Ga8In8Cu3Eu4 in #123
functional: PBE+U
average volume per atom: 23 Å³ per atom

ordered Ba0.5Sr0.5TaO3 in #38
functional: MACE-MPA-0 (machine-learned potential)
G_Hill: 53.63 GPa
Young's modulus (Voigt–Reuss–Hill average): 140.1 GPa
Hill-averaged Poisson ratio: 0.307
polycrystalline longitudinal elastic wave velocity vl: 4.850 km s⁻¹
shear sound speed (polycrystalline): 2.562 km s⁻¹
elastic-constant Debye temperature TD: 354.8 K

TiSnEu2O6 in #123
functional: MACE-MPA-0 (machine-learned potential)
elastic stiffness coefficient c44: 84.00 GPa

GaB5N3P3 in P3m1, at 1.5 GPa
functional: r²SCAN+D3(BJ)
volumetric strain: -1.276 %

ordered Sc0.75Al0.25N in #221
functional: PBE
heat of formation: -1.6 eV/atom

γ-MgH2 in Pbcn, -2% biaxial strain in the (001) plane
functional: HSE06
calculated E_gap: 4.6 eV

FeTiLa2O6 in #148
functional: LDA
calculated E_gap: 0.0 eV

Sn2Cu2Ni3Co in #6
functional: PBE
magnetic moment: 0.1 Bohr magnetons per atom